[LDA] cubic CrN (remark: not the ground state): magnetic moment = 0.7 μB per atom
[PBEsol] tetragonal KLaRu2O6 in P4/mmm, tetragonal (remark: doubtful): magnetic moment = 0.1 μB per atom
[BLYP] orthorhombic MnVO4 in Cmcm, orthorhombic: magnetic moment = 0.3 μB per atom
[PBE] gamma′-Ni3Al: magnetic moment = 0.2 μB per atom; vs experiment: saturation moment per atom = 0.0575 μB (L12)